Computed values

[r²SCAN+rVV10] Cs5Y3Cr2S10 (P-3m1, #164) (remark: the magnetic order is undecided): magnetic moment = 0.0 μB/atom
[r²SCAN+U] Na2Mn3O6 (C2/m, #12) (remark: the magnetic order is undecided): magnetic moment = 0.0 μB/atom